Calculated properties

PET-OMat-S (machine-learned potential) predicts that the (001) surface of NbIrSi (Pnma) (7.3 Å film) has a γ_surf of 2.63 J/m2.
DFT (LDA) predicts that the (11-20) surface of wurtzite GaP (P63mc) (7.7 Å film) has a γ_surf of 0.87 J/m2. In the lab, GaP (zinc-blende, F-43m) shows a surface energy of 1.9 J/m² ((110) face).